compound  space group  system  functional  remark  result
La4N2O3  Pnnm  -  SevenNet-l3i5 (machine-learned potential)  -  min. optical phonon freq. at Γ (imag. as negative) -35.87 cm^-1
WMoRu2Co4  Amm2  biaxial ε_∥ = +1%, (001) plane  PET-OMat-S (machine-learned potential)  -  V/N 12.6 A^3/atom
GeSi7  R3m  -0.8% biaxial strain in the (0001) plane  PBEsol  -  directionally averaged hole effective mass (harmonic mean) 0.203 m₀; strain energy per atom 1.756 meV atom⁻¹; average in-plane normal stress (+ tensile, − compressive) -1.734 GPa
Au2In  P63/mmc  -  PET-OMAD-S (machine-learned potential)  -  C11 102.2 GPa; C12 141.7 GPa; C13 81.53 GPa; C33 165.2 GPa; C44 -0.12 GPa
RbMnSb  P4/nmm  lattice fixed to that of CsMnSb  r2SCAN  -  net spin moment 0.00 Bohr magnetons per atom
InGa4AlN6  P3m1  -  MACE-MPA-0 (machine-learned potential)  -  incompressibility 153 GPa
LaPd2Sb2  P4/nmm  +1% (100) biaxial strain, out-of-plane dimension fixed  optB88-vdW  -  DOS within ~0.2 eV of E_F 0.399 states/eV per atom; strain energy per atom 2.695 meV atom⁻¹; average in-plane normal stress (+ tensile, − compressive) 1.767 GPa
Sr2NdIn  Fm-3m  -  MACE-MPA-0 (machine-learned potential)  -  formation energy from the elements 0.02 eV atom⁻¹
TaMoSe2Te2  P-6m2  -  optB88-vdW  -  computed VBM–CBM gap 0.00 eV
KTl6VO6  R-3m  -  PBE+U  -  largest local magnetic moment (spin contribution) 0.000 μ_B
ordered In0.75Al0.25Sb  Pm  -  r2SCAN  -  directionally averaged hole effective mass (harmonic mean) 0.083 m₀
La2BiF2Cl  P4mm  -  r2SCAN  doubtful: the cell is unstable against strain in DFT  C11 104.7 GPa; C12 34.06 GPa; C13 56.75 GPa; C33 80.57 GPa; C44 0.12 GPa